Simulation summary

formula	theory	newly formed Pt–H bond distance in product 1 [Å]	Mayer bond order (MBO) of the newly formed Pt–H bond in the first product	Hirshfeld partial charge on the Pt atom of the first product [e]	length of the newly formed Si–C bond in the second product [Å]	Mayer bond order of the new Si-C bond in the second product	Si Hirshfeld charge (reaction site, product 2) [e]
gas-phase ligand exchange Pt(MeCp)(CH3)3 + Si2H6 → PtH(MeCp)(CH3)2 + CH3SiH2SiH3	ωB97X-D3(BJ)	1.54	0.87	0.41	1.88	1.11	0.23